DFT results

r2SCAN gives HgAg2GeS2Te2 (Fmm2) (lattice parameters set to Ag2HgSnS2Te2 values) a ⟨dNN⟩ of 2.498 angstrom and a mean distance between the germanium site and the 4 closest atoms of 2.448 angstrom.
PET-OMat-S (machine-learned potential) gives RhCo3 (Pm-3m) (lattice parameters set to Ir3Rh values) (remark: without LO-TO splitting) a highest Γ-point phonon frequency of 114 cm⁻¹.
PBEsol gives TlIrNbLi (F-43m) an atomic volume of 15.9 Å³ per atom.
PET-OMat-S (machine-learned potential) gives WNi6In (P4/mmm) (remark: without LO-TO splitting) a highest Γ-point phonon frequency of 261 cm⁻¹.
PET-OMAD-S (machine-learned potential) gives ordered Mg0.75Zn0.25Se (R-3m) an atomic volume of 19.8 Å³ per atom.
r2SCAN+D3(BJ) gives SnCu2Br6 (R-3) (under 4 GPa pressure) a lowest zone-center optical phonon frequency (negative if imaginary) of 33.85 cm⁻¹.
r2SCAN predicts that Ga4PAsSb2 (P-4m2) has an atomic volume of 25.0 Å³ per atom.
PBEsol gives CaTlSbBr2Cl4 (C2) (+3% uniaxial strain along [001]) (remark: without LO-TO splitting) a highest Γ-point phonon frequency of 238 cm⁻¹.
TASK predicts that BiNa2RbBr6 (R3) (remark: doubtful) has an electron band mass of 7.80 mₑ.
r2SCAN predicts that InZnAgMn (P4mm) (uniaxially strained by -0.75% along [110]) has a magnetization M of 0.88 μB/atom.
mBEEF predicts that NiTiTa2 (P4mm) has an atomic volume of 15.4 Å³ per atom.
r2SCAN predicts that Mg2ZnCdSe4 (Cm) (+1% biaxial strain in the (010) plane) has a lowest zone-center optical phonon frequency (negative if imaginary) of 45.84 cm⁻¹, a direction-averaged optical dielectric constant of 5.209 and a direction-averaged n(0) of 2.282.
HSE06 gives Zr2TaMo3 (P2/m) (remark: doubtful: it includes the strain energy of another functional's geometry) a formation energy per atom of 0.12 eV/atom.
vdW-DF3-opt1 gives NiAs-type niobium monosulfide ((10-10) biaxial strain, ε = -3%) (remark: without LO-TO splitting) a highest Γ-point phonon frequency of 412 cm⁻¹.
PBEsol gives AlIn2NAs2 (P3m1) a density of states within about 0.2 eV of the Fermi energy of 0.109 states/eV per atom, a Hill shear modulus of 29.11 GPa, a polycrystalline Young's modulus (Hill) of 77.19 GPa, a C11 of 113.9 GPa, a C12 of 51.74 GPa and a C13 of 46.57 GPa.
r2SCAN predicts that VYS4 (I41/a) has a formation energy per atom of -1.37 eV/atom.